With r²SCAN+rVV10, we obtain for LiAl5As4Te2 (Pmc21) a shear modulus of 22 GPa and a Young's modulus of 58 GPa.